DFT results

PBEsol gives the (10-10) surface of TiSe (P63/mmc) (11.6 Å film) a specific surface energy of 1.1 J/m^2.
PET-OMAD-S (machine-learned potential) gives the (0001) surface of Sn$_{3}$Hg (P6$_{3}$/mmc, no. 194) (thickness t = 11.0 Å) a specific surface energy of 0.3 J/m^2.
PET-MAD-S 1.6 (machine-learned potential) predicts that the (110) surface of AgInTe2 (I-42d) (4.5 Å film) has a specific surface energy of 0.3 J/m^2.
As measured, Fe (Im-3m) has a mean surface energy of 1.95 J/m². MEAM (force field) predicts that the (001) surface of iron (Fe) (Fd$\bar{3}$m, no. 227) (thickness t = 4.4 Å) has a specific surface energy of 2.4 J/m^2.
rSCAN predicts that the (11$\bar{2}$0) surface of ordered MgS$_{0.6}$Se$_{0.4}$ (R3m, no. 160) (thickness t = 6.2 Å) (remark: doubtful: it includes the strain energy of another functional's geometry) has a specific surface energy of 0.6 J/m^2.
PBEsol predicts that the (100) surface of VMnO$_{4}$ (Cmmm, no. 65) (thickness t = 6.3 Å) has a specific surface energy of 0.6 J/m^2.
PET-OMat-S (machine-learned potential) predicts that the (10$\bar{1}$0) surface of Al$_{3}$Cu$_{2}$Ni (P$\bar{3}$m1, no. 164) (thickness t = 10.7 Å) has a specific surface energy of 1.3 J/m^2.
PBE predicts that the (010) surface of TiGeSi (Fdd2, no. 43) (thickness t = 6.4 Å) (remark: doubtful: it includes the strain energy of another functional's geometry) has a specific surface energy of 1.7 J/m^2.
PBEsol gives the (0001) surface of ilmenite-type zinc metastannate (thickness t = 14.3 Å) (remark: doubtful: it includes the strain energy of another functional's geometry) a specific surface energy of 0.5 J/m^2.
PBEsol gives the (110) surface of ordered Ta$_{0.5}$Nb$_{0.5}$Ru (P4/mmm, no. 123) (thickness t = 4.3 Å) a specific surface energy of 2.6 J/m^2.
MACE-MPA-0 (machine-learned potential) predicts that the (10$\bar{1}$0) surface of NiAs-type nickel bismuthide (thickness t = 7.2 Å) has a specific surface energy of 0.7 J/m^2.
MACE-MPA-0 (machine-learned potential) predicts that the (11$\bar{2}$0) surface of Co$_{2}$Ir (P$\bar{3}$m1, no. 164) (thickness t = 6.6 Å) has a specific surface energy of 2.4 J/m^2.
PET-MAD-S 1.6 (machine-learned potential) gives the (110) surface of MoReS2Te2 (Imm2) (5.1 Å film) a specific surface energy of 0.6 J/m^2.
PBEsol predicts that the (11$\bar{2}$0) surface of VWHfC$_{3}$ (P3m1, no. 156) (thickness t = 6.3 Å) (remark: doubtful: it includes the strain energy of another functional's geometry) has a specific surface energy of 3.2 J/m^2.
MACE-MPA-0 (machine-learned potential) predicts that the (11$\bar{2}$0) surface of ordered Sc$_{0.5}$In$_{0.5}$N (R$\bar{3}$m, no. 166) (thickness t = 8.2 Å) has a specific surface energy of 1.8 J/m^2.
SevenNet-0 (machine-learned potential) gives the (010) surface of CdSb-type zinc monoantimonide (thickness t = 3.9 Å) a specific surface energy of 0.2 J/m^2.
PBE predicts that the (10$\bar{1}$0) surface of tantalum nitride (TaN) (P$\bar{6}$2m, no. 189) (thickness t = 6.0 Å) has a specific surface energy of 3.3 J/m^2.
PBE predicts that the (110) surface of Mo$_{5}$W$_{2}$ (C2/m, no. 12) (thickness t = 8.7 Å) has a specific surface energy of 3.1 J/m^2.
PET-OMAD-S (machine-learned potential) predicts that the (11$\bar{2}$0) surface of Nb$_{2}$Hf (P$\bar{3}$m1, no. 164) (thickness t = 7.1 Å) has a specific surface energy of 1.8 J/m^2.
MACE-MPA-0 (machine-learned potential) gives the (100) surface of titanium monosilicide (TiSi) (Cmmm, no. 65) (thickness t = 3.6 Å) a specific surface energy of 1.7 J/m^2.
r2SCAN gives the (100) surface of stannite Cu2CdGeSe4 (I-42m) (14.3 Å film) (remark: doubtful: it includes the strain energy of another functional's geometry) a specific surface energy of 0.7 J/m^2.
PET-MAD-S 1.6 (machine-learned potential) gives the (001) surface of Ru2Rh (C2/c) (4.2 Å film) a specific surface energy of 2.6 J/m^2.
LDA predicts that the (001) surface of B31 nickel monosilicide (thickness t = 5.6 Å) has a specific surface energy of 2.3 J/m^2.
PBE predicts that the (10$\bar{1}$0) surface of platinum ditelluride (PtTe$_{2}$) (P$\bar{3}$m1, no. 164) (thickness t = 10.5 Å) (remark: doubtful: it includes the strain energy of another functional's geometry) has a specific surface energy of 0.4 J/m^2.